Interstitial Si at the C core of the 90° Shockley partial in SiC (F-43m) (Burgers vector 1/6⟨112⟩, line along ⟨110⟩, glide plane (111), core structure: glide set, with the double-period reconstruction, one defect per 12.3 Å of line) was studied in r2SCAN (remark: an electronic state is unsure), where its distance of its best site from the core's centre (charge +1) equals 0.7 Å and its excess Voronoi volume of its best site in the clean core (charge +1) equals -0.5 %.

Substitutional Ga (W site) at the 1/2⟨111⟩ dislocation of edge character in cubic tungsten (W) (Im3̄m) (Burgers vector b = 1/2⟨111⟩, ξ = ⟨112⟩, glide on (110), linear defect density of 1 per 7.7 Å) was studied in PBEsol, where its distance of its best site from the core's centre equals 0.7 Å.